{"formula": "gaseous Co(O)H", "case": "name: hydridooxocobalt", "xc": "CCSD(T)//ωB97X-D3(BJ)", "remark": "not checked against measurements; an electronic state is unsure", "vertical IP [eV]": 10.94}
{"formula": "β-Si₃N₄ (0001) surface without adsorbates", "case": "Al atom (bonded to 3 C, and to N of the surface) of intact adsorbed AlMe3, adsorbate coverage of 0.67 per nm²", "xc": "HSE06 ΔSCF on r2SCAN+rVV10 geometries", "remark": "its lab check passed, but had no case like this; the surface is metastable, as it has a lower form; its calibration, in a metal, may not carry over; at best metastable, as a reacted form is lower", "binding energy E_b of the aluminum 2p3/2 level with respect to the vacuum level of the surface without adsorbates (calibrated to one measured line) [eV]": 81.08}
{"formula": "WCl₃Br⁺ → Br⁺ + WCl₃ in the gas phase", "xc": "ωB97M-V//ωB97X-D3(BJ)", "remark": "not checked against measurements", "dissociation energy at 0 K [eV]": 6.63}
{"formula": "gas-phase reaction WOI → WO + I", "xc": "a collision-limit estimate on PBE0-D3(BJ) with Lindemann falloff", "remark": "not checked against measurements; spin-orbit coupling is treated only roughly; a ground state's spin is unsure", "log10 of the upper-bound rate coefficient in s⁻¹ (300 °C, 100 Pa N₂ buffer gas)": -19.9}
{"formula": "the aqueous equilibrium [Mn(H2O)6]²⁺ + C2H6O7P2²⁻ ⇌ [Mn(C2H6O7P2)(H2O)4] + 2 H2O", "case": "ligand, in any protonation state: 1-hydroxyethane-1,1-diphosphonate", "xc": "PBE0-D3(BJ)/SMD//B3LYP-D4 with no outer waters", "remark": "the same calculation in ωB97M-V/SMD missed its lab check; the method's mean absolute error on like measurements is 8.8 log units", "log stability constant (log₁₀ K) at 25 °C": 15.2}
{"formula": "O vacancy near the interface of SiO₂ on Si₃N₄", "case": "d = 2.6 Å from interface 2 into a-SiO₂, local coordination 2 × Si", "xc": "HSE06", "remark": "one site in one model", "net spin magnetic moment in charge state 0 [μ_B]": 0.00, "R_min(Si-Si) across the vacancy (charge 0) [Å]": 2.30}
{"formula": "2H-WSe₂", "case": "Ti dopant on a W site, under the most favourable growth conditions for the dopant, Δμ_Ti = -3.93 eV and Δμ_W = -1.83 eV relative to the elemental phases", "xc": "r2SCAN+rVV10 with HSE06 band edges", "remark": "not checked against measurements", "energy of formation for net charge -1 with the electron chemical potential at the VBM [eV]": 1.45, "energy of formation for net charge -2 with the electron chemical potential at the VBM [eV]": 2.26, "formation energy for E_F in the middle of the band gap [eV]": 0.70}
{"formula": "H-passivated Si(100)-2×1 surface made up of H–Si–Si–H dimers", "case": "band of the antisymmetric C-H stretch of CH3 bonded to N (one mode per cell) at the reacting site after the step Si-H* + Hf(NEtMe)4 → Si-NEtMe* + HfH(NEtMe)3, in-plane cell area of 1.2 nm²", "xc": "rev-vdW-DF2", "remark": "not checked against measurements; the product may have lower forms", "out-of-plane IR intensity per cell [km/mol]": 2.8}
{"formula": "a-InGaZnO (In:Ga:Zn = 2:2:1) with one O atom replaced by N", "xc": "HISS", "remark": "a learned potential made the glass; not checked against measurements, and a related check on crystals missed; a single hole may be bound too weakly", "standard deviation over sites of the effective correlation energy U [eV]": 0.70}
{"formula": "trigonal Te", "sg": "P3121", "case": "interstitial W", "xc": "HSE06", "remark": "an unsure finite-size correction; a lower state may be missing; spin-orbit coupling matters here, and is left out; less sure for a partly filled d or f shell; a charge may not be stable; this method missed its lab check", "(3+/+) defect level above the top of the valence band [eV]": 0.13, "(3+/+) defect level below the bottom of the conduction band [eV]": 0.59, "(0/2-) defect level above the top of the valence band [eV]": 0.72, "(0/2-) defect level below the bottom of the conduction band [eV]": 0.00}
{"formula": "polar orthorhombic (space group No. 29) Hf₀.₅Zr₀.₅O₂ with Al on 6.25% of cation sites, compensating V_O on 1.56% and uncompensated V_O on 1.56% of O sites", "case": "stress-free, one SQS (Hf₁₅Zr₁₅Al₂O₆₂), homogeneous switching, polar layers become spacers and spacers become polar", "xc": "HSE06 on r2SCAN+rVV10 geometries", "remark": "not checked against measurements", "barrier height for polarization switching [meV per formula unit]": 51.6}
{"formula": "C1 Si1", "sg": "F-43m, cubic", "case": "PKA on the C sublattice, PKA bonded to 4 Si, 184-atom supercell, T = 0 K, recoil about 3° off [100] and 52° from the direction to a bonded neighbor, impact parameter 0.2 Å with the C atom 4.3 Å ahead", "xc": "r2SCAN molecular dynamics", "remark": "not checked against measurements", "displacement threshold energy E_d for creating a stable defect of any kind [eV]": 18.0, "TDE for Frenkel pair production (PKA or any other atom) [eV]": 18.0}
{"formula": "free-standing (101) slab of tetragonal (P42/nmc) ZrO₂ with 4 cation layers", "case": "bare slab, Miller indices for a 3.6 × 3.6 × 5.2 Å cell", "xc": "r2SCAN+rVV10", "remark": "not checked against measurements", "surface excess stress parallel to the cell edge of length 7.19 Å (positive values indicate tension) [N/m]": 5.39, "τ_⊥ (surface stress normal to the 7.19 Å cell edge, tension positive) [N/m]": 4.49, "magnitude of the surface stress f_xy (x along the 7.19 Å cell edge) [N/m]": 0.08}
{"formula": "Ga1 In1 O4 Zn1", "sg": "P2/m, monoclinic", "case": "Cr dopant on a Ga site, Ga/Zn order: rows, defect charge: +2, electron spin S: 1/2, approx. point group: Cs", "xc": "HSE06", "integrated spin density summed over all Cr sites [electrons]": 1.04, "integrated spin density summed over all Ga sites [electrons]": 0.00, "integrated spin density summed over all In sites [electrons]": 0.01, "integrated spin density summed over all O sites [electrons]": -0.05, "integrated spin density summed over all Zn sites [electrons]": 0.00}
{"formula": "aqueous cleavage of the Si-Si bond of Si(OSiH3)(SiH3)2-SiH3 (a cluster model of silicon under its native oxide) by F⁻", "case": "3 added explicit waters, c(etchant) = 1 mol/L, along the associative path", "xc": "r2SCAN-D4/SMD//B3LYP-D4", "remark": "this method missed its lab check", "ΔG‡(25 °C, largest rise from reactants or any earlier minimum) [kJ mol⁻¹]": 84.8, "log10 of the Eyring rate constant per bond (s⁻¹) at 25 °C and 1 M etchant": -2.1}
{"formula": "Si–H bond scission by HF₂⁻(aq) in the SiGe model cluster Si(GeH₃)₂(OH)–H", "case": "3 added explicit waters, c(etchant) = 1 mol/L, along the associative path", "xc": "PBE0-D3(BJ)/SMD//B3LYP-D4", "remark": "this method missed its lab check", "ΔG‡(25 °C, largest rise from reactants or any earlier minimum) [kJ mol⁻¹]": 64.4, "log10 of the Eyring rate constant per bond (s⁻¹) at 25 °C and 1 M etchant": 1.5}
{"formula": "gas-phase oxidative addition Ru(chd)(CO)2 + H2 → RuH2(chd)(CO)2", "case": "chd: 1,3-cyclohexadiene", "xc": "transition-state theory with Eckart tunneling on ωB97M-V//ωB97X-D3(BJ)", "remark": "this method missed its lab check on rates; in ωB97M-V at 300 °C it's limited by collisions, so only an upper bound; a lower saddle may exist; overstated, as the saddle lies below the reactants; may be far slower at low pressure", "decadic logarithm of the fraction of reactive collisions in the infinite-pressure limit at 100 °C": 0.0, "decadic logarithm of the fraction of reactive collisions in the infinite-pressure limit at 200 °C": 0.0, "decadic logarithm of the fraction of reactive collisions in the infinite-pressure limit at 300 °C": -0.1, "decadic logarithm of the fraction of reactive collisions in the infinite-pressure limit at 400 °C": -0.4}
{"formula": "splitting of an adsorbed NHNH molecule into 2 NH adspecies on Ru(10-11)", "xc": "optB88-vdW//rev-vdW-DF2", "remark": "the same calculation in rev-vdW-DF2 missed its lab check", "transition-state energy relative to the adsorbed reactant [eV]": 0.56, "apparent activation energy relative to the gas-phase reactant [eV]": -2.77}
{"formula": "amorphous In-Ga-Zn-O (In:Ga:Zn = 4:2:3)", "case": "In atom (bonded to 5 O at 2.07 to 2.28 Å), non-defective cell, melt-quench realization 2", "xc": "HSE06 on r2SCAN geometries", "remark": "such values missed their lab check, which had only other elements; a learned potential made the glass", "¹¹⁵In C_Q [MHz]": -307}
{"formula": "bare Mo(110) slab", "case": "reaction [C4H9S]* + Mo(PhEt)2 → [C4H9S]Mo(PhEt)* + PhEt (Mo(PhEt)2 = bis(ethylbenzene)molybdenum) at a full inhibitor layer of butanethiol (bound by BuSH → C4H9S* + ½ H2; 5.9 per nm²), less one molecule per cell,, A = 1.54 nm² per cell", "xc": "optB88-vdW//r2SCAN+rVV10", "remark": "not checked against measurements; a structure isn't fully relaxed; from a constrained structure, not a true saddle; its electronic state is in doubt", "apparent activation energy relative to the separated reactants [eV]": 4.56}
{"formula": "AlCl₂F on Al-terminated gamma-TiAl(110)", "xc": "r2SCAN+rVV10//rev-vdW-DF2", "remark": "the same calculation in rev-vdW-DF2 missed its lab check; the slab's lower magnetic state isn't used", "E_ads (negative if bound) [eV]": -2.32, "energy of formation from Al(s), HCl(g), HF(g) and H₂(g) [eV]": -5.67}
{"formula": "free-standing (001) slab of polar orthorhombic (Pca21) Hf₀.₅Zr₀.₅O₂ with 6 cation layers", "case": "c is the polar axis, cation planes alternate between Hf and Zr, added ion pairs (H⁺ on the negative surface, OH⁻ on the positive), 2 per 1×2 cell of 53 Å²", "xc": "r2SCAN+rVV10", "remark": "not checked against measurements", "mean distance from OH to its 2 neighboring cations at the surface with positive polarization charge [Å]": 2.21, "average QTAIM charge of OH with 2 cation neighbors at the surface with positive polarization charge [e]": -0.69}
{"formula": "MoCl₅ adsorbate on a hydroxylated α-Al₂O₃(0001) surface with a bridging OH coverage of 15.3 per nm²", "case": "molecularly adsorbed at 0.73 per nm²", "xc": "HSE06-D3//r2SCAN+rVV10", "remark": "not checked against measurements; at best metastable, as a reacted form is lower in r2SCAN+rVV10; a bond of the surface opens", "adsorption energy E_ads (negative = exothermic) [eV]": -1.30}
{"formula": "amorphous In-Ga-Zn-O (In:Ga:Zn = 2:1:3)", "case": "Ga atom (bonded to 5 O; to 4 O without the defect; 3.46 Å from the defect) at interstitial H (charge -1; as a hydroxyl; nearest metals Zn at 2.4 Å, Zn at 2.5 Å, In at 2.6 Å, In at 2.6 Å and In at 2.7 Å)", "xc": "HSE06 on r2SCAN geometries", "remark": "such values missed their lab check; a learned potential made the glass; metals trap two of the electrons, and in HSE06 such forms are almost never as stable as charge +1; includes a lasting rearrangement of the glass", "⁷¹Ga quadrupolar coupling constant C_Q [MHz]": 12.9}